[DFT (PBEsol)] tetragonal SiS2 [I-42d]: lowest photon energy hν with α ≥ 10 μm⁻¹ = 3.760 eV, R at 589 nm = 20.95 %, real part of the complex refractive index at 589 nm = 2.688, Im(ñ) at 589 nm = 0.000, real part of the complex refractive index at 193 nm = 2.347, Im(ñ) at 193 nm = 2.096